Simulation summary

Task: estimate the PET-OMat-S (machine-learned potential) result for Fe2PtNi (space group I4/mmm).
Answer: formation energy from the elements -0.17 eV/atom

Task: estimate the r2SCAN result for Zn$_{3}$HgGe$_{2}$Te$_{8}$ (space group C2).
Answer: formation energy from the elements -0.28 eV/atom

Q: What does PBEsol give for HfTiAu$_{10}$Zn$_{8}$ (space group I4/mmm)?
A: The formation energy from the elements is -0.29 eV/atom.

Q: What does r2SCAN+D3(BJ) give for In$_{2}$Sb$_{4}$Se$_{4}$Te$_{5}$ (space group Cm)?
A: The formation energy from the elements is -0.28 eV/atom.

Q: What does PBEsol give for V$_{4}$FeS$_{4}$ (space group I4/m)?
A: The formation energy from the elements is -0.96 eV/atom.

Task: estimate the r2SCAN result for CdZn$_{4}$S$_{2}$Se$_{3}$ (space group R3m).
Answer: formation energy from the elements -0.86 eV/atom

Task: estimate the LDA result for Y$_{3}$PSbAs (space group C2/m) (remark: doubtful: it includes the strain energy of another functional's geometry).
Answer: formation energy from the elements -1.49 eV/atom

Task: estimate the HSE06 result for TiCuGa (space group P$\bar{6}$2m).
Answer: formation energy from the elements -0.28 eV/atom

Task: estimate the PET-MAD-S 1.6 (machine-learned potential) result for Al$_{5}$S$_{6}$ (space group C2/m).
Answer: formation energy from the elements -0.93 eV/atom

Q: What does PBEsol give for KYTe$_{4}$ (space group P4/nbm)?
A: The formation energy from the elements is -0.94 eV/atom.

Q: What does LDA give for Cs$_{8}$S$_{2}$TeSe (space group C2/m) (remark: doubtful: it includes the strain energy of another functional's geometry)?
A: The formation energy from the elements is -1.11 eV/atom.

Task: estimate the r2SCAN+D3(BJ)+SOC result for Y$_{2}$PtAl (space group P4/mmm).
Answer: formation energy from the elements -0.86 eV/atom

Task: estimate the PET-OMat-S (machine-learned potential) result for Ni$_{10}$Au$_{2}$In$_{3}$Co (space group Pmmm).
Answer: formation energy from the elements 0.01 eV/atom

Q: What does r2SCAN+SOC give for CuRu$_{2}$PtZn (space group C2/c) (remark: doubtful: it includes the strain energy of another functional's geometry)?
A: The formation energy from the elements is 0.06 eV/atom.

Task: estimate the r2SCAN result for CdNiF$_{4}$ (space group Cmmm).
Answer: formation energy from the elements -2.32 eV/atom

Q: What does r2SCAN give for Ag$_{6}$GeSO$_{8}$ (space group I4$_{1}$/amd)?
A: The formation energy from the elements is -0.86 eV/atom.

Task: estimate the PET-OMAD-S (machine-learned potential) result for GaAlSTeSe (space group P1).
Answer: formation energy from the elements -0.60 eV/atom

Q: What does vdW-DF2 give for VPt8 (space group I4/mmm) (remark: doubtful: it includes the strain energy of another functional's geometry)?
A: The formation energy from the elements is -0.10 eV/atom.

Task: estimate the SevenNet-l3i5 (machine-learned potential) result for IrCuO$_{3}$ (space group C2/m) (remark: doubtful: it relaxed to a cell whose proportions differ from the given one's by over 8%).
Answer: formation energy from the elements -0.61 eV/atom

Task: estimate the r2SCAN+SOC result for Ta5Mo2 (space group C2/m) (remark: doubtful: it includes the strain energy of another functional's geometry).
Answer: formation energy from the elements -0.14 eV/atom

Q: What does r2SCAN give for Sr$_{6}$LiMgIn$_{4}$ (space group C2/m)?
A: The formation energy from the elements is -0.39 eV/atom.

Q: What does PET-OMAD-S (machine-learned potential) give for ScPd$_{5}$Zn$_{4}$ (space group P4/mmm)?
A: The formation energy from the elements is -0.64 eV/atom.

Q: What does WC give for Hf$_{2}$O (space group Pnnm) (remark: doubtful: it includes the strain energy of another functional's geometry)?
A: The formation energy from the elements is -1.83 eV/atom.

Task: estimate the r2SCAN result for Cs$_{2}$RhF$_{6}$ (space group P$\bar{3}$m1) (remark: doubtful: the run may have ended in a false, metastable or unconverged electronic or spin state).
Answer: formation energy from the elements -2.47 eV/atom

Q: What does MACE-MPA-0 (machine-learned potential) give for HfZrIr$_{4}$Zn$_{2}$ (space group I$\bar{4}$m2)?
A: The formation energy from the elements is -0.63 eV/atom.

Task: estimate the r2SCAN result for Na$_{2}$TcI$_{6}$ (space group R$\bar{3}$) (remark: doubtful: it includes the strain energy of another functional's geometry).
Answer: formation energy from the elements -0.80 eV/atom

Q: What does r2SCAN give for La$_{2}$ScAlO$_{6}$ (space group R$\bar{3}$)?
A: The formation energy from the elements is -3.77 eV/atom.

Task: estimate the PBEsol result for KAlS2 (space group C2/c).
Answer: formation energy from the elements -1.29 eV/atom

Task: estimate the MS-PBEl result for Cr$_{2}$Pt$_{6}$B (space group Fm$\bar{3}$m) (remark: doubtful: it includes the strain energy of another functional's geometry).
Answer: formation energy from the elements -0.30 eV/atom

Q: What does r2SCAN give for Pd6BC (space group P312)?
A: The formation energy from the elements is -0.06 eV/atom.

Q: What does LDA give for CaRu$_{2}$S$_{4}$O$_{2}$ (space group C2) (remark: doubtful: it includes the strain energy of another functional's geometry)?
A: The formation energy from the elements is -1.10 eV/atom.

Q: What does r2SCAN give for Sr4AgAu3Bi4 (space group P-43m)?
A: The formation energy from the elements is -0.76 eV/atom.